We ran rev-vdW-DF2 on Al(N(CH3)3) adspecies on the (110) surface of Al/Ru-terminated RuAl and found that its shortest bond from adsorbate Al to surface Ru is 2.38 Å, its shortest bond from adsorbate Al to surface Al is 2.76 Å, its Al-N bond length within the adsorbate is 2.05 Å and its longest C-N bond length within the adsorbate is 1.49 Å.
When AlH3(N(CH3)3) adsorbed on Ru(0001) precovered with 5.9 Cl per nm² (1.02 nm² cell) is calculated with rev-vdW-DF2, the shortest bond from adsorbate Al to surface Ru is 2.47 Å, the shortest bond from adsorbate H to surface Ru is 1.70 Å, the Al-N bond length within the adsorbate is 1.99 Å, the C-N bond length within the adsorbate is 1.49 Å and the longest Al-H bond length within the adsorbate is 1.87 Å.